Calculated properties

CoNi5 (110) surface (#123), 6.9 Å film by r2SCAN -> density of states N(E) averaged over approximately E_F ± 0.2 eV 1.207 states/eV per atom, degree of spin polarisation around E_F -69.30 %, maximum site-projected spin moment 2.103 μ_B
Pd6AuIn5 (Immm) by r2SCAN -> cell length a 4.561 Å, b-axis lattice constant 6.603 Å, cell length c 13.76 Å, density 11.29 g/cm^3, average nearest-neighbor distance 2.780 Å, shortest interatomic distance 2.761 Å
neptunium (Np) (#129) by r2SCAN -> density of states N(E) averaged over approximately E_F ± 0.2 eV 1.837 states/eV per atom
NaLi2AcP2 (#164), neutral missing Li atom, 54-atom cell by r2SCAN -> average nearest-neighbor outward relaxation at the defect site -0.134 Å, max. displacement of host atoms 0.459 Å
BaCaMgTe3 (#63), neutral missing Te atom (6-fold site), 36-atom cell, from the pure elements by SevenNet-l3i5 (machine-learned potential) -> E_f 2.60 eV
Ba2ZnAgPb2 (#12) by GAM (remark: doubtful: it includes the strain energy of another functional's geometry) -> formation enthalpy 0.00 eV per atom
ordered Hg0.375Zn0.625S (#6), neutral missing S atom (site 2 of 8), 32-atom cell by r2SCAN -> average nearest-neighbor outward relaxation at the defect site -0.321 Å, max. displacement of host atoms 0.682 Å
copper germanium sulfide (Cu2GeS3) (#36) by r2SCAN (remark: doubtful) -> harmonic average of the effective mass of holes over crystal directions 0.366 m_0
K2HgTe2 (010) surface (#12), 3.5 Å film by HSE06 -> average nearest-neighbor distance 2.925 Å, film thickness measured between the outermost atomic centers 0.000 Å, shortest interatomic distance 2.605 Å
L12 Fe3Pt by PBEsol -> density of states N(E) averaged over approximately E_F ± 0.4 eV 1.261 states/eV per atom, degree of spin polarisation around E_F -24.19 %, maximum site-projected spin moment 2.617 μ_B [lab value: ordered moment 2.7 μB (Cu3Au type, for Fe, 4.2 K, atomically ordered)]
ZrSnTe4 (#10), sheet, 1 layer by HSE06+D3(BJ) -> work function φ 5.50 eV
Y4InSeS2 (#119) by PET-MAD-S 1.6 (machine-learned potential) -> Voigt–Reuss–Hill shear modulus 32.72 GPa, Hill-averaged Young's modulus 84.94 GPa, ω_max(Γ) of the simulation cell 249.9 1/cm, formation energy referenced to the I4/mmm phases of Y4InSe3 and Y4InS3 3.824 meV/atom, Poisson's ratio (Voigt–Reuss–Hill average) 0.298, polycrystalline longitudinal elastic wave velocity v_l 4.674 km s⁻¹